DFT results

Calculations on the (100) surface of CuIn5 in I4/mcm (10.4 Å thick film) with PBEsol yield an electronic DOS in a window of about ±0.2 eV centered on the Fermi energy of 0.464 states/eV per atom. Calculations on Be substituting for Pd in PdIn in Pm-3m (1 in 16) with r2SCAN+SOC (remark: doubtful) yield an energy of substitution of 2.31 eV.